| compound | space group | system | method | remark | result | lab value |
|---|---|---|---|---|---|---|
| triclinic InPS₂Se₂ | No. 1 | - | PET-OMat-S (machine-learned potential) | - | mean atomic volume 28.4 Å^3/atom | - |
| L12-ordered CoPt₃ | - | uniaxially strained by +0.75% along [110] | PBEsol | - | maximum site-projected spin moment 1.910 μB; uniaxial normal stress (compression negative) 2.178 GPa | unstrained CoPt3 (Cu3Au type, Pm-3m): ordered moment 1.64 μB (for Co, atomically ordered) |
| tetragonal SiV₂ | No. 140 | - | MACE-MPA-0 (machine-learned potential) | - | formation energy -0.42 eV atom⁻¹ | - |
| monoclinic C₆H₄BCl₃N₂Se | No. 12 | under 4.5 GPa pressure | LDA | - | harmonic mean of the directional hole effective masses 1.462 m_e | - |
| tetragonal AlEu₂Zn₇ | No. 115 | uniaxially strained by -1% along [110] | PBEsol | - | mean atomic volume 18.5 Å^3/atom | - |
| rhombohedral AlCaCu₂ | No. 166 | - | vdW-DF3-opt2 | - | DOS near E_F (about ±0.2 eV) 0.450 states/eV per atom; mean carrier speed at the Fermi energy 7.289 10⁵ m/s | - |
| tetragonal Ge₂Ru | No. 123 | - | OFR2 | - | DOS near E_F (about ±0.2 eV) 0.242 states/eV per atom; mean carrier speed at the Fermi energy 3.245 10⁵ m/s | - |
| cubic MgMnRh₂ | No. 225 | fixed MgTaRh₂ cell | r2SCAN | - | Debye temperature from elastic wave velocities 357.9 K | - |
| cubic Co₇Sn | No. 225 | uniaxially strained by +2.4% along [110] | PBEsol+DMFT | - | theoretical bandgap energy 0.00 eV | - |
| Sr2In6Pb | P-3m1 | - | r2SCAN+rVV10+SOC | - | mean atomic volume 28.8 Å^3/atom | - |
| tetragonal MoRu₅Si₄ | No. 123 | - | r2SCAN | - | formation energy -0.55 eV atom⁻¹ | - |
| CrPtAl | P63/mmc | - | r2SCAN | not the ground state | D_calc 10.23 g/cm^3; mean distance to the closest neighbouring atom 2.580 angstrom; unit cell dimension a 4.324 angstrom; c-axis lattice parameter 5.492 angstrom; ⟨d_NN⟩ (Cr site, 14-fold coordination) 2.834 angstrom | - |
| orthorhombic Bi₂S₄Sr | No. 63 | - | r2SCAN+D3(BJ) | - | ΔE relative to R3m -241.5 meV atom⁻¹ | - |
| rhombohedral HgSeSnTe | No. 160 | - | r2SCAN+rVV10 | doubtful | ΔE relative to Amm2 -83.94 meV atom⁻¹ | - |
| tetragonal CuTa₄W₅ | No. 123 | - | r2SCAN | - | formation energy 0.06 eV atom⁻¹ | - |
| hexagonal IrNi₅ | No. 189 | - | vdW-DF-cx | - | DOS near E_F (about ±0.2 eV) 1.689 states/eV per atom; spin polarization near the Fermi level -47.75 %; maximum site-projected spin moment 0.655 μB | - |